compound & symmetry & theory & ΔH$_{f}$ [eV per atom] \\
\hline
CaMnCo4 & Cmmm & DFT (r2SCAN) & 0.02 \\